r²SCAN+rVV10 gives C-site B in Hf2CSn MAX phase (1 of 8 replaced) (remark: doubtful: it includes the strain energy of another functional's geometry) a substitutional energy of 0.77 eV.

HSEsol predicts that the (11-20) surface of Zn3S2Se (R3m) (7.7 Å film) has a calculated Eg of 3.54 eV.

DFT (LDA) predicts that trigonal Sn2GaAg9 (P-3m1, No. 164) has a DOS near EF (about ±0.4 eV) of 0.318 states/eV per atom.

DFT (r2SCAN) predicts that a two-dimensional crystal of rhombohedral CdGeSe2 (R3m, No. 160) (1L) (remark: doubtful) has an ionisation energy of 6.12 eV.

PBE+D3(BJ) gives a two-dimensional crystal of trigonal PtS2 (P-3m1, No. 164) (thickness of 2 layers) an ionisation energy of 5.51 eV.

DFT-PBE gives a neutral Li interstitial in wurtzite MgTe (P63mc) (36-atom cell, Te-rich) (remark: doubtful) a defect formation energy of 0.78 eV.

PET-OMat-S (machine-learned potential) gives hexagonal ordered NiS0.5Se0.5 (P-6m2, No. 187) a V/N of 14.4 Å3/atom.

DFT (r2SCAN) predicts that Mn-site Cu (next to 2 N) in tetragonal Ga2Mn6CN (P4/mmm, No. 123) (x_Cu = 8.33%) has a DOS near EF (about ±0.4 eV) of 0.532 states/eV per atom, a DOS spin polarization near EF of -31.24 %, a net spin magnetic moment per cell of 31.44 Bohr magnetons and a maximum local spin moment of 3.012 Bohr magnetons.

PET-OMat-S (machine-learned potential) gives the (111) surface of AuCu3-type ScIn3 (Pm-3m) (10.3 Å film) a γ_surf of 0.51 J/m^2.

DFT-PBEsol predicts that the (10-10) surface of Au5CuSn6 (P-3m1) (7.5 Å film) has an average nearest-neighbor distance ⟨dNN⟩ of 2.710 Å, a height difference between the highest and lowest nuclei in the film of 5.906 Å and a shortest interatomic contact of 2.584 Å.

DFT-PBE predicts that an orthorhombic Nb2TaC3(001) slab (Immm, No. 71) (9.5 Å thin film) has an average nearest-neighbor distance ⟨dNN⟩ of 2.168 Å, a height difference between the highest and lowest nuclei in the film of 7.904 Å and a shortest interatomic contact of 2.095 Å.

r²SCAN+rVV10 predicts that a sheet of WMoS4 (Pmmn) (2 layers) has an ionisation energy of 5.56 eV.